Simulation summary

amorphous In-Zn oxide (In:Zn = 1:5), In atom (bonded to 4 O; to 5 O without the defect; 2.10 Å from the defect) at an O vacancy holding two H (charge +2; as one H on metal and a hydroxyl; the missing O was bonded to 3 In; nearest metals In at 2.1 Å, In at 2.2 Å, In at 2.9 Å, Zn at 3.5 Å and In at 3.6 Å) by HSE06 on r²SCAN geometries (remark: such values missed their lab check, which had only other elements; a learned potential made the glass) → quadrupole coupling C_Q of ¹¹⁵In -457 MHz
amorphous ternary oxide containing indium and zinc in a mole ratio of 2 to 1, In atom (bonded to 5 O; 3.17 Å from the defect) at an O vacancy (charge +2; the missing O was bonded to 3 In and 1 Zn; nearest metals Zn at 1.9 Å, In at 2.3 Å, In at 2.6 Å, In at 2.7 Å and In at 3.2 Å) by LAK on r²SCAN geometries (remark: such values missed their lab check, which had only other elements; a learned potential made the glass) → quadrupole coupling C_Q of ¹¹⁵In -231 MHz
amorphous ternary oxide containing indium and zinc in a mole ratio of 1 to 3, In atom (bonded to 5 O; 3.28 Å from the defect) at an O vacancy holding two H (charge +2; as one H on metal and a hydroxyl; the missing O was bonded to 3 In and 1 Zn; nearest metals Zn at 2.1 Å, In at 2.1 Å, In at 2.2 Å, In at 2.7 Å and Zn at 2.8 Å) by LAK on r²SCAN geometries (remark: such values missed their lab check, which had only other elements; a learned potential made the glass) → quadrupole coupling C_Q of ¹¹⁵In 201 MHz
amorphous In-Ga-Zn oxide (In:Ga:Zn = 4:2:3), In atom (bonded to 5 O; 3.75 Å from the defect) at interstitial H (charge +1; as a hydroxyl; nearest metals Zn at 2.4 Å, In at 2.5 Å, Zn at 2.5 Å, In at 2.6 Å and In at 2.6 Å) by HSE06 on r²SCAN geometries (remark: such values missed their lab check, which had only other elements; a learned potential made the glass; the sign means little, as η is near 1) → quadrupole coupling C_Q of ¹¹⁵In -186 MHz
amorphous ternary oxide containing indium and gallium in a mole ratio of 2 to 1, In atom (bonded to 5 O; to 6 O without the defect; 2.17 Å from the defect) at an O vacancy (charge 0; the missing O was bonded to 4 In; nearest metals In at 1.9 Å, In at 2.1 Å, In at 2.2 Å, In at 2.6 Å and In at 3.6 Å) by LAK on r²SCAN geometries (remark: such values missed their lab check, which had only other elements; a learned potential made the glass; it may ionize in a larger cell) → quadrupole coupling C_Q of ¹¹⁵In 257 MHz
reduced-density amorphous InGaZnO4 (ρ = 5.24 g cm⁻³), In atom (bonded to 6 O at 2.06 to 2.34 Å), defect-free, melt-quenched sample 3 by LAK on r²SCAN geometries (remark: such values missed their lab check, which had only other elements; a learned potential made the glass; the sign means little, as η is near 1) → quadrupole coupling C_Q of ¹¹⁵In 234 MHz
non-crystalline In–Ga–Zn oxide with [In]:[Ga]:[Zn] = 1:1:4, In atom (bonded to 6 O; 3.98 Å from the defect) at interstitial H (charge +1; as a hydroxyl; nearest metals Zn at 2.3 Å, Ga at 2.5 Å, Zn at 2.5 Å, In at 2.6 Å and Zn at 2.9 Å) by DFT-r2SCAN (remark: such values missed their lab check, which had only other elements; a learned potential made the glass; includes a lasting rearrangement of the glass) → quadrupole coupling C_Q of ¹¹⁵In -340 MHz, field-gradient asymmetry η 0.52
amorphous ternary oxide containing indium and gallium in a mole ratio of 1 to 2, In atom (bonded to 5 O; 3.64 Å from the defect) at an O vacancy holding one H (charge +1; as H on metal; the missing O was bonded to 4 In; nearest metals In at 2.1 Å, In at 2.2 Å, In at 2.3 Å, Ga at 3.3 Å and In at 3.6 Å) by DFT-r2SCAN (remark: such values missed their lab check, which had only other elements; a learned potential made the glass) → quadrupole coupling C_Q of ¹¹⁵In 117 MHz, field-gradient asymmetry η 0.84
amorphous ternary oxide containing indium and zinc in a mole ratio of 1 to 1, In atom (bonded to 5 O; 3.97 Å from the defect) at interstitial H (charge -1; as H on metal; nearest metals Zn at 1.7 Å, Zn at 1.8 Å, In at 2.2 Å, Zn at 3.3 Å and Zn at 3.3 Å) by LAK on r²SCAN geometries (remark: such values missed their lab check, which had only other elements; a learned potential made the glass; usually not the lowest form at this charge; includes a lasting rearrangement of the glass) → quadrupole coupling C_Q of ¹¹⁵In -104 MHz
amorphous In-Zn oxide (In:Zn = 5:1), In atom (bonded to 6 O; 3.11 Å from the defect) at interstitial H (charge -1; as H on metal; nearest metals In at 1.8 Å, In at 2.6 Å, In at 2.7 Å, In at 3.0 Å and In at 3.1 Å) by DFT-r2SCAN (remark: such values missed their lab check, which had only other elements; a learned potential made the glass; usually not the lowest form at this charge) → quadrupole coupling C_Q of ¹¹⁵In 233 MHz, field-gradient asymmetry η 0.57
amorphous-phase In2O3, In atom (bonded to 5 O; 3.12 Å from the defect) at interstitial H (charge -1; as H on metal; nearest metals In at 1.8 Å, In at 2.0 Å, In at 3.1 Å, In at 3.4 Å and In at 3.4 Å) by LAK on r²SCAN geometries (remark: such values missed their lab check, which had only other elements; a learned potential made the glass; usually not the lowest form at this charge; includes a lasting rearrangement of the glass) → quadrupole coupling C_Q of ¹¹⁵In 235 MHz
non-crystalline In–Ga–Zn oxide with [In]:[Ga]:[Zn] = 2:1:1, In atom (neighbours O at 2.06, 2.14, 2.21 and 2.30 Å; H at 1.78 Å; nearest metal In at 3.14 Å; 1.78 Å from the defect) at an O vacancy holding one H (charge -1; as H on metal; the missing O was bonded to 3 In and 1 Zn; nearest metals In at 2.0 Å, In at 2.1 Å, Zn at 2.3 Å, In at 2.5 Å and Zn at 3.3 Å) by LAK on r²SCAN geometries (remark: such values missed their lab check, which had only other elements; a learned potential made the glass; it may ionize in a larger cell; metals trap two of the electrons, and in HSE06 such forms are almost never as stable as charge +1; includes a lasting rearrangement of the glass) → quadrupole coupling C_Q of ¹¹⁵In -413 MHz, field-gradient asymmetry η 0.59
non-crystalline In–Ga–Zn oxide with [In]:[Ga]:[Zn] = 2:1:3, In atom (bonded to 6 O at 2.10 to 2.30 Å), defect-free, melt-quenched sample 1 by LAK on r²SCAN geometries (remark: such values missed their lab check, which had only other elements; a learned potential made the glass) → quadrupole coupling C_Q of ¹¹⁵In -216 MHz
amorphous In-Ga-Zn oxide (In:Ga:Zn = 3:1:1), In atom (bonded to 5 O and 1 H; to 6 O without the defect; 1.84 Å from the defect) at an O vacancy holding two H (charge 0; as two H on metals; the missing O was bonded to 3 In; nearest metals In at 2.0 Å, In at 2.2 Å, In at 2.5 Å, Zn at 2.6 Å and In at 3.6 Å) by LAK on r²SCAN geometries (remark: such values missed their lab check, which had only other elements; a learned potential made the glass) → quadrupole coupling C_Q of ¹¹⁵In 127 MHz
amorphous ternary oxide containing indium and gallium in a mole ratio of 1 to 1, In atom (bonded to 6 O; 3.23 Å from the defect) at an O vacancy (charge 0; the missing O was bonded to 1 In and 2 Ga; nearest metals Ga at 1.6 Å, In at 1.6 Å, Ga at 2.7 Å, Ga at 3.0 Å and In at 3.2 Å) by DFT-r2SCAN (remark: such values missed their lab check, which had only other elements; a learned potential made the glass; the sign means little, as η is near 1) → quadrupole coupling C_Q of ¹¹⁵In 185 MHz, field-gradient asymmetry η 0.94
non-crystalline In–Ga–Zn oxide with [In]:[Ga]:[Zn] = 3:2:1, In atom (bonded to 6 O at 2.12 to 2.27 Å), defect-free, melt-quenched sample 2 by r²SCAN with semicore states (remark: such values missed their lab check, which had only other elements; a learned potential made the glass) → quadrupole coupling C_Q of ¹¹⁵In 169 MHz
non-crystalline In–Ga–Zn oxide with [In]:[Ga]:[Zn] = 5:1:3, In atom (bonded to 5 O and 1 H; to 5 O without the defect; 2.06 Å from the defect) at interstitial H (charge -1; as H on metal; nearest metals In at 1.8 Å, In at 2.1 Å, Zn at 2.3 Å, In at 3.2 Å and In at 3.3 Å) by DFT-r2SCAN (remark: such values missed their lab check, which had only other elements; a learned potential made the glass; usually not the lowest form at this charge; includes a lasting rearrangement of the glass) → quadrupole coupling C_Q of ¹¹⁵In -134 MHz, field-gradient asymmetry η 0.83
amorphous In-Ga-Zn oxide (In:Ga:Zn = 4:1:1), In atom (neighbours O at 2.15, 2.15, 2.16, 2.18, 2.20 and 2.25 Å; nearest metal Ga at 3.14 Å; 2.71 Å from the defect) at interstitial H (charge +1; as a hydroxyl; nearest metals Zn at 2.2 Å, Zn at 2.3 Å, In at 2.7 Å, In at 2.7 Å and In at 2.8 Å) by DFT-r2SCAN (remark: such values missed their lab check, which had only other elements; a learned potential made the glass; includes a lasting rearrangement of the glass) → quadrupole coupling C_Q of ¹¹⁵In 85 MHz, field-gradient asymmetry η 0.56
amorphous In-Ga oxide (In:Ga = 3:1), In atom (bonded to 6 O; 2.76 Å from the defect) at interstitial H (charge -1; as a hydroxyl; nearest metals In at 2.6 Å, In at 2.8 Å, In at 2.8 Å, In at 2.9 Å and Ga at 3.0 Å) by DFT-r2SCAN (remark: such values missed their lab check, which had only other elements; a learned potential made the glass; the structure isn't a minimum in HSE06; it may ionize in a larger cell; metals trap two of the electrons, and in HSE06 such forms are almost never as stable as charge +1; includes a lasting rearrangement of the glass) → quadrupole coupling C_Q of ¹¹⁵In -156 MHz, field-gradient asymmetry η 0.41
non-crystalline In–Ga–Zn oxide with [In]:[Ga]:[Zn] = 1:2:1, In atom (with a share of the trapped electrons; neighbours O at 2.15, 2.15 and 2.15 Å; nearest metal Ga at 2.67 Å; 2.5 Å from the defect) at interstitial H (charge -1; as a hydroxyl; nearest metals Ga at 2.4 Å, In at 2.5 Å, Ga at 3.0 Å, In at 3.3 Å and Ga at 3.3 Å) by LAK on r²SCAN geometries (remark: such values missed their lab check, which had only other elements; a learned potential made the glass; metals trap two of the electrons, and in HSE06 such forms are almost never as stable as charge +1; includes a lasting rearrangement of the glass; the sign means little, as η is near 1) → quadrupole coupling C_Q of ¹¹⁵In -371 MHz, field-gradient asymmetry η 0.90
non-crystalline In–Ga–Zn oxide with [In]:[Ga]:[Zn] = 1:3:2, In atom (bonded to 6 O at 2.09 to 2.32 Å), defect-free, melt-quenched sample 3 by LAK on r²SCAN geometries (remark: such values missed their lab check, which had only other elements; a learned potential made the glass) → quadrupole coupling C_Q of ¹¹⁵In -142 MHz
non-crystalline In–Ga–Zn oxide with [In]:[Ga]:[Zn] = 5:1:6, In atom (bonded to 5 O; 3.74 Å from the defect) at an O vacancy (charge 0; the missing O was bonded to 1 In, 1 Ga and 1 Zn; nearest metals Zn at 1.5 Å, Ga at 1.7 Å, In at 2.7 Å, Zn at 3.2 Å and Zn at 3.4 Å) by LAK on r²SCAN geometries (remark: such values missed their lab check, which had only other elements; a learned potential made the glass; it may ionize in a larger cell) → quadrupole coupling C_Q of ¹¹⁵In -249 MHz
amorphous In-Ga-Zn oxide (In:Ga:Zn = 1:1:2), In atom (neighbours O at 2.03, 2.11, 2.18, 2.22 and 2.31 Å; nearest metal In at 3.00 Å; 2.0 Å from the defect) at an O vacancy (charge +2; the missing O was bonded to 2 In and 2 Zn; nearest metals In at 2.0 Å, Zn at 2.4 Å, In at 2.5 Å, Zn at 3.2 Å and Zn at 3.3 Å) by LAK on r²SCAN geometries (remark: such values missed their lab check, which had only other elements; a learned potential made the glass; includes a lasting rearrangement of the glass) → quadrupole coupling C_Q of ¹¹⁵In -329 MHz, field-gradient asymmetry η 0.54
non-crystalline In–Ga–Zn oxide with [In]:[Ga]:[Zn] = 10:1:1, In atom (bonded to 6 O; 3.24 Å from the defect) at interstitial H (charge -1; as a hydroxyl; nearest metals In at 2.6 Å, Ga at 2.7 Å, In at 2.7 Å, In at 2.7 Å and In at 2.8 Å) by DFT-r2SCAN (remark: such values missed their lab check, which had only other elements; a learned potential made the glass; it may ionize in a larger cell; metals trap two of the electrons, and in HSE06 such forms are almost never as stable as charge +1) → quadrupole coupling C_Q of ¹¹⁵In 232 MHz, field-gradient asymmetry η 0.67